DFT results

HSE03 predicts that a (110)-oriented β-tungsten surface (8.0 Å film) has an electron work function of 4.6 eV. When W (Im-3m) is measured, the work function is 4.87 eV (single crystal, (110) face, extrapolated to 0 K from 1845-2136 K, surface ionisation).